Simulation summary

1. amorphous InGaZnO4 of low density (4.75 g/cm³), Zn atom (bonded to 4 O at 1.90 to 1.98 Å), defect-free, quenched sample 4: DFT (r2SCAN) (remark: such values missed their lab check; a learned potential made the glass) C_Q (e²qQ/h) of ⁶⁷Zn -5.7 MHz, EFG asymmetry parameter η 0.81